DFT results

| Compound | Space group | Case | Method | Remark | Result |
|---|---|---|---|---|---|
| rhombohedral CsIF6 | No. 148 | - | HLE16 | - | mean electronic relative permittivity 2.096; long-wavelength refractive index (mean over directions) 1.448; birefringence (extraordinary less ordinary index) 0.020 |
| orthorhombic GdSeO3Cl(010) slab | No. 62 | d_slab = 10.5 Å | HISS | - | electron affinity 2.35 eV |
| monoclinic In2Al2AsSb3 | No. 6 | neutral V_In center (next to 4 Sb), supercell size: 32 atoms, reference: pure elements | MACE-MPA-0+D3(BJ) (machine-learned potential) | - | defect formation energy 1.24 eV |
| tetragonal Mg2Sn5 | No. 127 | - | DFT (PBEsol) | - | lowest optical phonon at the zone centre (negative if imaginary) 30.78 cm⁻¹ |
| W2PtPd3 | - | thin (110)-oriented layer, thickness ≈ 9 Å, indices referred to the ordered cell, Cu substituted for the outermost Pd | DFT (PBEsol) | - | mean distance to the nearest neighbour 2.592 Å; height between the outermost atoms 6.708 Å; distance from a replaced site to the nearest atom of the rest of the film 2.630 Å |
| monoclinic In2Al5As5Sb2 | No. 8 | Pb_In center (site 2 of 2), 1 in every 6 substituted | HSE06 hybrid DFT | - | computed gap between filled and empty levels 0.000 eV |
| tetragonal TaNb7 | No. 139 | neutral Ta_Nb center (site 1 of 3), simulation box of 32 atoms | r2SCAN+SOC | - | density of states within about 0.4 eV of the Fermi level 1.373 states/eV per atom |
| orthorhombic Ag2GeTe3 | No. 36 | - | HSE06 hybrid DFT | - | energy of formation -0.16 eV/atom |
| monoclinic CuAg2O | No. 12 | - | r2SCAN meta-GGA | - | mean distance from Ag to its 2 nearest neighbours 2.358 Å; mean distance from Cu to its 2 nearest neighbours 2.003 Å |
| tetragonal HfNbSn | No. 139 | - | HSE06 hybrid DFT | - | density of states within about 0.2 eV of the Fermi level 0.368 states/eV per atom |
| PbBrI | R-3m | neutral Pb interstitial, 24-atom cell | evGW@r2SCAN | doubtful | computed widest gap near the Fermi level 1.760 eV |
| monoclinic NbSn3S8 | No. 10 | isolated sheet, N = 2 layers | r2SCAN meta-GGA | - | computed band gap 0.00 eV |
| Fe2Pd6Ag | - | thin (001)-oriented layer, thickness ≈ 8 Å, indices referred to the ordered cell, Ni substituted for the outermost Fe | r2SCAN meta-GGA | - | density of states within about 0.2 eV of the Fermi level 0.687 states/eV per atom; spin polarisation near the Fermi level -49.34 %; largest spin moment on one atom 1.327 μB |
| Zn4SSe3 | Cm | (010) surface, 5.9 Å film | r2SCAN meta-GGA | - | electron affinity 3.45 eV |
| tetragonal SrPd2GaSi(100) slab | No. 129 | d_slab = 8.6 Å | r2SCAN meta-GGA | - | work function 3.56 eV |
| Hf3S4SeTe | Cm | - | r2SCAN+D3(BJ)-ATM | - | energy of formation -1.67 eV/atom |
| orthorhombic Zn3Ga2Ge3N8 | No. 35 | Cd_Ga center (site 1 of 2), 1 in every 4 substituted | DFT (PBEsol) | - | density of states within about 0.4 eV of the Fermi level 0.107 states/eV per atom |
| ilmenite-type ZnTiO3(10-11) slab | - | d_slab = 16.7 Å | HSE06 hybrid DFT | - | mean distance to the nearest neighbour 1.873 Å; distance between the film's outermost nuclei 16.13 Å; shortest distance between two atoms 1.728 Å |
| Ba2PN3 | Cmcm | - | SCAN | - | computed band gap 1.85 eV |
| tetragonal Hf2NbPd9 | No. 123 | Zr_Hf center, 1 in every 4 substituted | PET-OMat-S (machine-learned potential) | - | substitution energy 0.22 eV |
| monoclinic PdInF6 | No. 12 | - | SG4 | doubtful: a missing or small moment may come from starting with too little spin, or none | density of states within about 0.4 eV of the Fermi level 0.431 states/eV per atom |
| WRuCoSi3 | Pmm2 | - | r2SCAN meta-GGA | - | lattice constant a 3.877 Å; lattice constant b 3.943 Å; lattice constant c 5.730 Å; density 8.117 g/cm³; mean distance to the nearest neighbour 2.384 Å; mean distance from Co to its 8 nearest neighbours 2.372 Å |
| Li4Sr3Si2N6 | C2/m | neutral Li interstitial, 45-atom cell | HSE06 hybrid DFT | - | computed widest gap near the Fermi level 2.988 eV; computed gap between filled and empty levels 0.000 eV |
| monoclinic Nb3VO10 | No. 6 | - | PET-OMAD-S+D3(BJ) (machine-learned potential) | - | highest zone-centre vibration of the computed cell 962.6 cm⁻¹; energy of mixing from V2O5 and Nb2O5 in the P21/m structure 26.54 meV/atom |
| CaY2Pd | P4/mmm | (110) surface, 5.0 Å film | MACE-MPA-0 (machine-learned potential) | - | surface energy 0.62 J/m2 |
| CoZnSn | - | thin (100)-oriented layer, thickness t ≈ 10 Å (ordered-cell indices) | HSE06 hybrid DFT | doubtful: a missing or small moment may come from starting with too little spin, or none | work function 4.46 eV |
| tetragonal ScCoFeSi2 | No. 119 | Os_Fe center, 1 in every 5 substituted | DFT-LDA | doubtful: it includes the strain energy of another functional's geometry | substitution energy 0.52 eV |
| CsCl-type RuSi | - | In_Si center, 1 in every 16 substituted | DFT-LDA | - | density of states within about 0.4 eV of the Fermi level 0.160 states/eV per atom |
| K2Li2SSe | P4mm | neutral Li vacancy, 24-atom cell | r2SCAN meta-GGA | - | net spin moment of the cell 1 μB; largest spin moment on one atom 0.192 μB |
| rhombohedral LiTlPb2O6 | No. 146 | Sc_Pb center (site 2 of 2), 1 in every 8 substituted | PET-OMat-S (machine-learned potential) | - | substitution energy -5.26 eV |
| orthorhombic TiPtSi2(100) slab | No. 31 | d_slab = 6.0 Å | r2SCAN meta-GGA | - | density of states within about 0.2 eV of the Fermi level 0.569 states/eV per atom |
| 2H-NbS2 | P63/mmc | Sc substituting for Nb, 12.5% Sc | r2SCAN meta-GGA | doubtful: the cells may differ in a second way, such as a distortion that only some of them made, so their differences needn't come from the stated change | density of states within about 0.4 eV of the Fermi level 0.512 states/eV per atom |